Calculated properties

NiCrF6 (R-3, #148), at 600 kelvin | r²SCAN+U | phonon frequency below which 50% of the heat is carried: 72 cm-1 | phonon frequency below which 90% of the heat is carried: 202 cm-1
Tl4HgBr6 (P4/mnc) | r²SCAN+rVV10 (remark: without LO-TO splitting) | highest-frequency Γ mode without LO–TO splitting: 209 cm-1
BaLaSe2F (P4/nmm, #129) | r²SCAN+rVV10 (remark: without LO-TO splitting) | highest-frequency Γ mode without LO–TO splitting: 309 cm-1
Ga2SnGeS6 (Fdd2, #43) | hybrid DFT (HSE06) | electronic part of the relative permittivity (ε_el): 5.86 | index of refraction (n): 2.42 | n_max − n_min: 0.244 | R (below E_g): 0.172 | α_e: 34.9 Å³ per formula unit
SrCaN (C2/m, #12) | DFT (r2SCAN) | maximum phonon energy: 56 meV
Sr6HoSc(BO3)6 (R-3, #148), at 300 kelvin | DFT (r2SCAN) | phonon frequency below which 50% of the heat is carried: 51 cm-1 | phonon frequency below which 90% of the heat is carried: 175 cm-1
GdPd2Si2 (I4/mmm, #139) | DFT-PBEsol | electron-phonon resistivity at 300 K: 20 micro-ohm cm
Ca3ScRhO6 (R-3c, #167), at 300 kelvin | DFT (r2SCAN) | cubic anharmonic force as a percentage of the harmonic force at classical thermal displacements: 14 | percent 4-phonon contribution to τ⁻¹ of heat-carrying phonons: 11 | coherences' conductivity κ_C as a percentage of total lattice thermal conductivity: 15
BiMgO(AsO4) (P-1, #2), at 600 kelvin | DFT (r2SCAN) | κ_ph: 2.3 W/(m·K) | lattice contribution to thermal conductivity in the isotopically pure limit: 2.3 W/(m·K) | κ_ph with boundary scattering for 100 nm grains: 1.8 W/(m·K) | lattice thermal diffusivity (D_lat): 0.79 mm²/s | volumetric heat capacity at constant volume: 2.86 MJ/(m³ K) | heat-capacity-weighted anharmonic phonon linewidth as a percentage of frequency: 4.7
MgHgSe2 (P3m1, #156) | r²SCAN+rVV10 | phonon free energy at 50 K: 25 meV per atom | phonon free energy at 100 K: 17 meV per atom | phonon free energy at 200 K: -10 meV per atom | phonon free energy at 298 K: -49 meV per atom | phonon free energy at 600 K: -209 meV per atom | phonon free energy at 1000 K: -482 meV per atom
Ca3Fe2TiO8 (P21, #4) | hybrid DFT (HSE06) | electronic part of the relative permittivity (ε_el): 4.46 | index of refraction (n): 2.11 | n_max − n_min: 0.034 | R (below E_g): 0.128 | α_e: 21.5 Å³ per formula unit
IrWO6 (P21/c, #14), at 600 kelvin | DFT (r2SCAN) (remark: metallic, and in good metals electrons carry most of the heat; the lattice part leaves out scattering by electrons, so may be too high) | κ_ph: 6.9 W/(m·K) | lattice contribution to thermal conductivity in the isotopically pure limit: 6.9 W/(m·K) | κ_ph with boundary scattering for 100 nm grains: 6.1 W/(m·K) | lattice thermal diffusivity (D_lat): 2.3 mm²/s | volumetric heat capacity at constant volume: 2.95 MJ/(m³ K) | heat-capacity-weighted anharmonic phonon linewidth as a percentage of frequency: 3.9
Ti3AlC2 MAX phase | DFT (r2SCAN) | electron-phonon resistivity at 300 K: 17 micro-ohm cm; vs expt.: resistivity = 35.3 μΩ cm (MAX phase, 300 K, residual resistivity ratio 1.95)
Y3O3S (R-3, #148) | DFT (r2SCAN) | formation energy relative to the convex hull: 28 meV per atom | cohesion energy: 6.81 eV per atom | calculated density: 4.75 g cm⁻³
Cu2Ga2TeS3 (C2), electrons | r²SCAN + spin-orbit coupling | peak τ-scaled power factor σS²/τ at 300 K: 1.5 ×10¹⁰ W/(m K² s) | peak τ-scaled power factor σS²/τ at 600 K: 5.3 ×10¹⁰ W/(m K² s) | peak τ-scaled power factor σS²/τ at 900 K: 15 ×10¹⁰ W/(m K² s)
Ba2ZnBi2 (Ibam, #72), p-type transport | r²SCAN + spin-orbit coupling (remark: The undoped crystal's own electrons and holes change the coefficient by 10 μV/K or more up to 10²⁰ per cm³ at 300 K, up to 10²⁰ at 600 K and up to 10²⁰ at 900 K, and the second set's often at heavier doping and lower temperature too. Those values hang on the overlap, and on giving electrons and holes the same relaxation time. r2SCAN can close a real gap. HSE06 gives these bands no gap) | Seebeck coefficient at 900 K and a carrier concentration of 1e+18 cm⁻³: 18 μV/K | Seebeck coefficient at 900 K and a carrier concentration of 1e+19 cm⁻³: 21 μV/K | Seebeck coefficient at 900 K and a carrier concentration of 1e+20 cm⁻³: 51 μV/K | Seebeck coefficient at 900 K and a carrier concentration of 1e+21 cm⁻³: 57 μV/K